Na4CaBi2 in R-3m | r2SCAN+rVV10 | lowest optical vibration: 49 cm⁻¹ | highest vibration at Γ, with the longitudinal shift: 212 cm⁻¹ | frequency of Ca in step with its own copies: 133 cm⁻¹